| Crystal | Space group | Functional | Computed minimum direct band gap [eV] |
|---|---|---|---|
| monoclinic Mn4SrBa7O12 | No. 6 | r2SCAN+U | 2.21 |